First-principles data

ErScS3 (Pnma) | r2SCAN meta-GGA | effective mass of holes in the b direction 0.29 m_0 | c-axis hole mass m_h,c 1.4 m_0 | hole effective mass along the a axis 2.2 m_0
SrZnGaAl2 (I4mm) | r2SCAN meta-GGA | ΔH_f -0.41 eV per atom
VWMoCr (F-43m) | r2SCAN meta-GGA | L* 81 | CIELAB red-green coordinate a* 2 | yellowness (b*) 1 | C* value in CIELAB color space 2
Sr2MgIn8 (P4/mmm) | r2SCAN meta-GGA | R(450 nm) 78 % | R(550 nm) 79 % | R(633 nm) 80 % | R(650 nm) 80 %
FeAlO4 (I41md) | r2SCAN+U | Drude plasma frequency 1.89 eV | rms band velocity at the Fermi level 2.90 ×10⁵ m/s | product of electrical resistivity ρ and carrier mean free path λ 42.9 ×10⁻¹⁶ Ω m² | lowest Drude plasma frequency 0.88 eV | maximum plasma energy ħω_p 2.23 eV | ρ × λ (best axis) 32.2 ×10⁻¹⁶ Ω m²
Mn3OF5 (Cmmm) | r2SCAN+U | cell volume per atom 12.4 Å³/atom
SrCa2MnCl8 (P2/m) | r2SCAN+U+rVV10 | energy above the convex hull 39 meV/atom | ρ 2.60 g/cc
RbLiMgS2 (I-4m2) | r2SCAN meta-GGA | elastic shear modulus 16.6 GPa | Young's modulus of elasticity 41.7 GPa | Poisson's ratio ν 0.25 | ρ 2.57 g/cc | bulk modulus B 27.9 GPa | universal anisotropy index (5G_V/G_R + K_V/K_R − 6) 1.4
YAsO (Imm2) | r2SCAN meta-GGA | electronic DOS at the Fermi energy 0.12 per eV per atom
Ca3CoO6 (C2) | r2SCAN+U shifted to the HSE06 gap | zero-frequency electronic refractive index 2.70 | clamped-ion dielectric permittivity ε(∞) 7.26 | n(589 nm) 3.73 | optical anisotropy Δn in the long-wavelength limit 0.542 | optical birefringence at 589 nm 1.537 | photon energy hν at the 1 per micron onset of direct absorption 1.58 eV
RbPb2P5O15 (Pc) | r2SCAN meta-GGA | ρ 4.51 g/cc
orthorhombic SiS2 | r2SCAN+rVV10 | second-order elastic constant C11 14.6 GPa | second-order elastic constant C12 11.5 GPa | second-order elastic constant C13 -1.3 GPa | second-order elastic constant C22 14.3 GPa | second-order elastic constant C23 5.1 GPa | second-order elastic constant C33 139 GPa
Co2Ti3W(PO4)6 (R3) | r2SCAN+U | magnetization 0.052 T
TaW5Mo6 (Immm) | r2SCAN meta-GGA | imaginary part of the dielectric constant due to interband transitions at 3 eV 25 | imaginary part of the dielectric constant due to interband transitions at 5 eV 24
sodalite-type ZnO | r2SCAN + spin-orbit coupling | depth of the split-off band below the valence-band maximum 0.029 eV | valence-band spin splitting Δ_v 0.00 meV | valence-band spin-splitting constant 0.00 eV Å | spin-orbit-induced spin splitting in the conduction band 0.00 meV | spin-splitting strength α in the conduction band 0.00 eV Å
K2Cr2SnS6 (C2/m) | r2SCAN meta-GGA | average QTAIM charge of K 0.82 e | average QTAIM charge of Cr 1.43 e | average QTAIM charge of Sn 1.70 e | average QTAIM charge of S -1.04 e
LaY2Se3 (P-3m1) | r2SCAN+rVV10 | shortest Y–Se distance 2.85 Å | shortest La–Se distance 3.03 Å
Pt2AgZn3 (P4/mmm) | r2SCAN meta-GGA | imaginary part of the dielectric constant due to interband transitions at 3 eV 9.5 | imaginary part of the dielectric constant due to interband transitions at 5 eV 6.8
ZnSnGe2O6 (C2/c) | r2SCAN meta-GGA | average QTAIM charge of Zn 1.38 e | average QTAIM charge of Sn 1.46 e | average QTAIM charge of Ge 2.52 e | average QTAIM charge of O -1.31 e
V6GaAs (Pm-3) | r2SCAN meta-GGA | incompressibility 193 GPa
BiCuMo2O8 (P1) | r2SCAN shifted to the HSE06 gap + spin-orbit coupling | zero-frequency electronic refractive index 2.68 | clamped-ion dielectric permittivity ε(∞) 7.19 | n(589 nm) 3.19 | optical anisotropy Δn in the long-wavelength limit 0.564 | optical birefringence at 589 nm 1.059 | photon energy hν at the 1 per micron onset of direct absorption 1.83 eV
C15H17F2NO (P-1) | r2SCAN+rVV10 | number of 2p electrons per nitrogen atom in filled states 3.4 | centroid of the occupied N 2p PDOS (E_VBM = 0) -3.88 eV | number of 2p electrons per fluorine atom in filled states 5.3 | centroid of the occupied F 2p PDOS (E_VBM = 0) -6.58 eV
Sc3Hf5N8 (R-3m) | r2SCAN meta-GGA | light transmittance τ_v of a 10 nm layer 83 % | energy width ΔE of the hyperbolic window 0.00 eV | average interband ε₂ between 800 and 2500 nm 5.1
Sc3Zn7Ga4 (C2/m) | r2SCAN meta-GGA | average QTAIM charge of Sc 1.52 e | average QTAIM charge of Zn -0.30 e | average QTAIM charge of Ga -0.61 e
LuCo2Ge2 (I4/mmm) | r2SCAN meta-GGA | incompressibility 119 GPa
Ta2Nb3W3 (Immm) | r2SCAN meta-GGA | cell volume per atom 17.1 Å³/atom
Sr2MgNi3Sn4 (P-4m2) | r2SCAN meta-GGA | second-order elastic constant C11 121 GPa | second-order elastic constant C12 32.2 GPa | second-order elastic constant C13 55.3 GPa | second-order elastic constant C33 104 GPa | second-order elastic constant C44 34.2 GPa | second-order elastic constant C66 30.4 GPa
La3CuSiSe7 (P63) | r2SCAN+rVV10 | La-site V_zz -7.73 ×10²¹ V/m² | (V_xx − V_yy)/V_zz at the La site 0.81 | La quadrupolar coupling magnitude 38.5 MHz | highest-frequency La NQR line 7.67 MHz | Cu-site V_zz 6.98 ×10²¹ V/m² | (V_xx − V_yy)/V_zz at the Cu site 0.00
MnPd7 (Cmmm) | r2SCAN meta-GGA | mean atoms-in-molecules (AIM) basin volume for Mn 10.7 Å3 | mean atoms-in-molecules (AIM) basin volume for Pd 15.5 Å3
HfZr2Si2 (P4/mbm) | r2SCAN meta-GGA | incompressibility 142 GPa
NaScVBr6 (P-31c) | r2SCAN+U+rVV10 | number of 3d electrons per scandium atom in filled states 1.5 | number of 3d electrons per vanadium atom in filled states 3.7 | centroid of the occupied V 3d PDOS (E_VBM = 0) -0.80 eV | number of 4p electrons per bromine atom in filled states 5.5 | centroid of the occupied Br 4p PDOS (E_VBM = 0) -2.94 eV
La6Ru2Ga (C2/m) | r2SCAN meta-GGA | cell volume per atom 28.2 Å³/atom